Simulation summary

We ran DFT-r2SCAN on IrAsTe (Pca21) and found that its m_h* (harmonic average over directions) is 0.345 m_e.
We ran TASK on BeTe2Zn (I-42d, no. 122) and found that its m_h* (harmonic average over directions) is 0.291 m_e.
When BGaP2 (R3m, no. 160) is calculated with DFT-r2SCAN, the m_h* (harmonic average over directions) is 0.259 m_e.
We ran PBEsol+U on CdMg4O6Zn (C2/m, no. 12) (remark: doubtful) and found that its m_h* (harmonic average over directions) is 1.135 m_e.
When CsHgNaSe2 (I-4m2, no. 119) is calculated with DFT-r2SCAN, the m_h* (harmonic average over directions) is 0.423 m_e.
We ran optPBE-vdW on Cu3Sc3Se8Si (P-4, no. 81) (remark: doubtful) and found that its m_h* (harmonic average over directions) is 3.232 m_e.
When H4KN2Na (Pm, no. 6) is calculated with DFT-HSE06 (remark: doubtful), the m_h* (harmonic average over directions) is 2.475 m_e.
We ran r2SCAN+D3(BJ) on O7Si2SrZr (Cmcm, no. 63) and found that its m_h* (harmonic average over directions) is 3.681 m_e.
When BeSTe2Zn2 (P6_3mc, no. 186) is calculated with SCAN, the m_h* (harmonic average over directions) is 0.301 m_e.
When Ga2N5Y3 (R3m, no. 160) is calculated with r2SCAN+D3(BJ)-ATM, the m_h* (harmonic average over directions) is 4.345 m_e.
When BiSe4Ta (I4_1/a, no. 88) is calculated with DFT-r2SCAN, the m_h* (harmonic average over directions) is 0.551 m_e.
We ran DFT-PBEsol on Rb2AcYTe2S2 (P2/m) and found that its m_h* (harmonic average over directions) is 0.395 m_e, its G_VRH is 18.96 GPa, its Young's modulus E in the Hill approximation is 47.18 GPa, its highest Γ-point phonon frequency of the simulation cell is 216.2 cm-1, its enthalpy of mixing ΔH_mix from the P2/m end members Rb2AcYTe4 and Rb2AcYS4 is 37.62 meV per atom and its polycrystalline Poisson's ratio ν (Hill average) is 0.244.
We ran DFT-r2SCAN on Ba3OSi (Imma, no. 74) (remark: doubtful: the gap is so narrow that the bands may be inverted) and found that its m_h* (harmonic average over directions) is 0.210 m_e.
When Ca3F8Pb (Pm-3m, no. 221) is calculated with DFT-PBEsol, the m_h* (harmonic average over directions) is 2.220 m_e, the G_VRH is 35.18 GPa, the Young's modulus E in the Hill approximation is 92.61 GPa, the highest Γ-point phonon frequency of the simulation cell is 389.1 cm-1, the enthalpy of mixing ΔH_mix from the Fm-3m end members CaF2 and PbF2 is 16.72 meV per atom and the polycrystalline Poisson's ratio ν (Hill average) is 0.316.
When Ga6NP4As (P3m1) is calculated with DFT-HSE06 (remark: doubtful: the gap is so narrow that the bands may be inverted), the m_h* (harmonic average over directions) is 0.182 m_e.
We ran DFT-r2SCAN on BaO3P (R3m, no. 160) (remark: doubtful) and found that its m_h* (harmonic average over directions) is 6.633 m_e.
We ran vdW-DF-C09 on AgI5Li4 (R3m, no. 160) and found that its m_h* (harmonic average over directions) is 0.719 m_e.
We ran DFT (LDA) on ordered Mg0.75Hg0.25S (P-43m, no. 215) (remark: doubtful) and found that its m_h* (harmonic average over directions) is 0.520 m_e.
We ran TM on ordered BaAs0.5P3.5 (P1, no. 1) and found that its m_h* (harmonic average over directions) is 0.870 m_e.
When F6PbSr (R-3, no. 148) is calculated with DFT-PBEsol (remark: doubtful), the m_h* (harmonic average over directions) is 7.339 m_e.
We ran r2SCAN+rVV10+SOC on BrC3N (P2_1/m, no. 11) (remark: doubtful: it relaxed to a cell whose proportions differ from the given one's by over 8%) and found that its m_h* (harmonic average over directions) is 1.370 m_e.
We ran rVV10 on Hf2PtS10Sn2 (P-3m1, no. 164) and found that its m_h* (harmonic average over directions) is 1.575 m_e, its G_VRH is 24.77 GPa, its Young's modulus E in the Hill approximation is 61.74 GPa, its elastic constant C11 is 137.7 GPa and its elastic constant C12 is 33.88 GPa.
We ran DFT-r2SCAN on Mg4N6NbP (Cm, no. 8) and found that its m_h* (harmonic average over directions) is 1.647 m_e.
We ran DFT-r2SCAN on BiIn2O8Sb (Immm, no. 71) and found that its m_h* (harmonic average over directions) is 1.540 m_e.